rock-salt YSe (Fm-3m), (001) surface, 17.1 Å film / r²SCAN / calculated band gap 0.00 eV [experiment: bulk YSe (Fm-3m): band gap = 0 eV (a metal, no gap)]
Nb (Im-3m), (111) surface, 17.9 Å film / r²SCAN / calculated band gap 0.00 eV [experiment: bulk Nb (Im-3m): band gap = 0 eV (a metal, no gap)]
trigonal ordered Mg₀.₇₅Zn₀.₂₅O (#156), (11-20) facet, 6.6 Å thick film / r2SCAN+D4 / calculated band gap 2.84 eV
Sn3GeSe8 (P-3m1), sheet, 2 layers / HSE03 / calculated band gap 0.73 eV
HfTaNbC3 (I4mm), (110) surface, 9.1 Å film / GGA-PBE / calculated band gap 0.00 eV
cubic Ni₂MnIn (#225), (110) facet, 4.3 Å thick film / GGA-PBE / calculated band gap 0.00 eV
hexagonal PbSi₂ (#187) / rSCAN / calculated band gap 0.00 eV
rhombohedral Li₂IrReO₆ (#148) / HSE06@PBE / calculated band gap 1.22 eV